Calculations on the (100) surface of La2PdO2 (I4/mmm) (7.9 Å film) with DFT-PBEsol yield a computed energy band gap of 0.34 eV.
Calculations on the (11-20) surface of 15R-ZnS (R3m) (3.8 Å film) with DFT-PBEsol yield a computed energy band gap of 2.99 eV. In experiments on bulk ZnS (zincblende, F-43m), the band gap is 3.68 eV (300 K).